Computed values

compound & space group & method & result \\
\hline
HfCr$_{2}$Ta$_{3}$N$_{6}$ & Pmm2, #25 & PBE & density 12.03 g/cm³; mean nearest-neighbor separation 2.160 Å; lattice constant a 3.093 Å; lattice parameter b 4.337 Å; cell length c 9.359 Å; mean Cr-site bond distance (CN = 6) 2.165 Å \\
Li$_{5}$CoF$_{8}$ & R-3m, #166 & PBE+U & magnetic moment 0.00 Bohr magnetons per atom \\